DD-PBE0 on HSE06 geometries run on monoclinic HfO2 [P21/c], S on O's site next to Y on Hf's site, charge 0, spin 1/2, on the O site with 3 Hf at a mean 2.08 Å, about C1 symmetry, nucleus: Hf with 6 O at 2.07 to 2.19 Å and 1 S at 2.46 Å, 2.46 Å from the atom with the most spin (remark: this charge is never the stable one; the isotropic part lacks core polarization) finished: isotropic hyperfine coupling constant of ¹⁷⁷Hf = -13.2 MHz, dipolar ¹⁷⁷Hf hyperfine coupling constant T (A∥ = a_iso + 2T) = -0.67 MHz